Simulation summary

* hydroxylated α-cristobalite SiO2(101) (single silanols, 4.9 OH/nm²), band of the antisymmetric Hf-Cl stretch of Cl bonded to Hf (one mode per cell) at the reacting site after the step Sn-O-H* + HfCl4 → Sn-O-HfCl3* + HCl (earlier: SnCl4 binds at O-H and loses Cl as HCl, then H2O replaces the grafted group's Cl with OH, releasing HCl (three times)), cell area 1.6 nm²: rev-vdW-DF2 (remark: not checked against measurements; the product may have lower forms; less sure, as it couples to atoms that were held) infrared intensity per cell for polarization perpendicular to the surface 0.3 km/mol